Within RPBE//r2SCAN+rVV10, the removal of one surface atom as Nb(g) on niobium (110) surface, bare before adsorption, with 4.3 × 10¹⁴ O atoms/cm² adsorbed (cell area 0.92 nm²) (remark: not checked against measurements; an upper bound) is found to have a lowest-energy removal cost among the sites examined, any ligands taken off the surface of 7.08 eV.